Calculated properties

hexagonal TiMnGaC (P63mc) by MACE-MPA-0 (machine-learned potential) -> formation energy -0.49 eV atom⁻¹
rhombohedral BaPdZnAl (R3m), (11-20) facet, 10.9 Å thick film by PET-OMAD-S (machine-learned potential) -> surface energy per unit area 0.85 J m⁻²
orthorhombic BaPbHf2O6 (Imm2) by LDA -> atomic volume 13.7 Å3/atom
WCo2Ni, thin film exposing the (100) face, approximately 9 Å in thickness, {110}-oriented in the parent tetragonal frame, iron in place of the outermost cobalt by HSE06 -> electronic DOS in a window of about ±0.2 eV centered on the Fermi energy 0.297 states/eV per atom, spin polarisation near the Fermi level -22.03 %, highest spin moment of any atom 3.091 Bohr magnetons